DFT results

rev-vdW-DF2 on r²SCAN+rVV10 geometries run on a-Hf2Si2O5N2, reaction Si-O + HBr → Si-Br + H-O of one molecule with one Si-O bond, one bond chosen for a low TS, 1.61 Å long, coordination 3 O + 1 N at the attacked Si and 2 Si at the leaving O, angle at that O 176° (remark: the same calculation in r2SCAN+rVV10 missed its lab check on reaction energies; a learned potential made the glass; other bonds change too; the search is unsure in glasses with a metal; the attacked bond doesn't fully break) finished: ΔrE relative to the infinitely separated molecule and glass, negative if exoergic = 1.01 eV
r²SCAN+rVV10//rev-vdW-DF2 run on decomposition of surface-bound HCN to surface-bound CH and nitrogen adatom on Pt(111) (remark: not checked against measurements) finished: energy change of the surface reaction, each species adsorbed on its own = -0.75 eV
optB88-vdW//rev-vdW-DF2 run on fluorine-assisted activation H2* + F* → HF* + H* on Rh(111) precovered with 11.9 F per nm², lateral cell area: 1.01 nm² (remark: not checked against measurements; an adsorbed state may be short-lived) finished: energy change of the surface reaction, each species adsorbed on its own = -1.64 eV
optB88-vdW//rev-vdW-DF2 run on AlHI2* → AlHI* + I* step on the (101) face of Al/Cu-terminated θ-CuAl2 (remark: this method puts whole depositions too far uphill) finished: energy change of the surface reaction, each species adsorbed on its own = -0.09 eV
optB88-vdW//rev-vdW-DF2 run on Mo(N(CH3)2)3 → Mo(N(CH3)2)2 + N(CH3)2 (all species adsorbed, Mo5Si3(110), Si termination) (remark: this method puts whole depositions too far uphill) finished: energy change of the surface reaction, each species adsorbed on its own = -1.21 eV
rev-vdW-DF2 on r²SCAN+rVV10 geometries run on Si22C22O33H66 model of organosilicate glass (SiCOH) with a methyl-to-silicon ratio of 1, reaction Si-O + CH3OH → Si-OCH3 + H-O of one molecule with one Si-O bond, for one 1.63 Å Si–O bond selected for low product energy, attacked Si coordinated by 4 O, leaving O by 2 Si, Si–O–Si angle 128° (remark: the same calculation in r2SCAN+rVV10 missed its lab check on reaction energies; the glass is a bond-switching model) finished: ΔrE relative to the infinitely separated molecule and glass, negative if exoergic = -0.42 eV
RPBE//r²SCAN+rVV10 run on fluorinated beta-Ga2O3(010), 11.6 F/nm², ligand transfer F* + SiH2Cl2 → Cl* + SiH2FCl, which hands Cl to a top Ga atom (originally bonded to 3 F and 2 O), A = 1.37 nm² per surface cell (remark: not checked against measurements; the ligand ends on another atom; the surface is metastable, as it has a lower form) finished: reaction energy from the most stable bound state found to the separated products = -0.05 eV
r²SCAN+rVV10 run on amorphous Si40C44H60 (SiC:H, [H] = 42 at.%), reaction Si-C + CH3OH → Si-OCH3 + H-C of one molecule with one Si-C bond, a single bond of length 1.88 Å selected for low TS energy, target Si bound to 4 C, departing C bound to 4 Si at 85°, 119° and 137° from the bond (remark: this method missed its lab check on reaction energies; the glass is a bond-switching model; other bonds change too; the attacked bond doesn't fully break) finished: ΔrE relative to the infinitely separated molecule and glass, negative if exoergic = 0.93 eV
rev-vdW-DF2 on r²SCAN+rVV10 geometries run on a-MgAl2O4, reaction Mg-O + HF → Mg-F + H-O of one molecule with one Mg-O bond, at a representative 2.09 Å Mg–O bond, with the attacked Mg coordinated by 4 O, and the leaving O by 2 Al and 2 Mg at 84°, 102° and 129° to that bond (remark: the same calculation in r2SCAN+rVV10 missed its lab check on reaction energies; a learned potential made the glass; other bonds change too; the search is unsure in glasses with a metal; the molecule falls apart with no barrier) finished: ΔrE relative to the infinitely separated molecule and glass, negative if exoergic = -0.69 eV
r²SCAN on r²SCAN+rVV10 geometries run on a-GeS2, reaction Ge-S + H2S → Ge-SH + H-S of one molecule with one Ge-S bond, lowest obtained in a survey of bonds of the same type (remark: the same calculation in r2SCAN+rVV10 missed its lab check on reaction energies; a learned potential made the glass; the attacked bond doesn't fully break) finished: ΔrE relative to the infinitely separated molecule and glass, negative if exoergic = -0.63 eV
r²SCAN+rVV10//rev-vdW-DF2 run on decomposition of adsorbed Ta(NH)I3 to adsorbed TaNI3 and adsorbed H on the nitrogen-terminated (10-11) face of ε-TaN (remark: this method puts whole depositions too far uphill; a pose with a barely broken bond is lower) finished: energy change of the surface reaction, each species adsorbed on its own = -2.12 eV
r²SCAN+rVV10 run on GaN(0001), with three F for every four top Ga atoms, etch step *GaF2 + *N + HF(g) + H2O(g) → *GaF2-F + *N-H + H2O(g), where F is shared with Ga (HF splitting its H-F bond over GaF2 and N, with H2O as the proton's relay), 1.05 nm² cell (remark: not checked against measurements; other bonds change too; the polar slab has an unscreened field) finished: net reaction energy including product desorption, relative to the separated reactants = -0.97 eV
r²SCAN+rVV10//rev-vdW-DF2 run on reaction Al(N(CH3)2)2* → Al(N(CH3)2)* + N(CH3)2* on Al/Co-terminated CoAl(110) precovered with 14.3 Al per nm², lateral cell area: 0.91 nm² (remark: this method puts whole depositions too far uphill; the slab's lower magnetic state isn't used) finished: energy change of the surface reaction, each species adsorbed on its own = 0.41 eV
rev-vdW-DF2//r²SCAN+rVV10 run on otherwise bare GaP(110) surface, reaction CH3* + H* → CH4(g) (recombinative desorption) at two top atoms that face each other across a trough (Ga-CH3 and P-H), lateral cell size 1.25 nm² (remark: not checked against measurements) finished: reaction energy ΔE with the products at infinite separation = -0.31 eV, reaction energy to the bound products, pre-desorption = -0.47 eV, desorption energy of the gas-phase product = 0.16 eV
optB88-vdW//rev-vdW-DF2 run on CH3OH(a) → CH3O(a) + H(a) on the Mo(110) surface with a preadsorbed oxygen density of 8.0 atoms/nm², lateral cell area: 1.12 nm² (remark: not checked against measurements) finished: energy change of the surface reaction, each species adsorbed on its own = -1.21 eV
r²SCAN+rVV10//rev-vdW-DF2 run on surface reaction CH3C(CH2)CH3_ads → CH3C(CH)CH3_ads + H_ads on tetragonal MoSi2(110) terminated by both Mo and Si atoms (remark: not checked against measurements) finished: energy change of the surface reaction, each species adsorbed on its own = 0.28 eV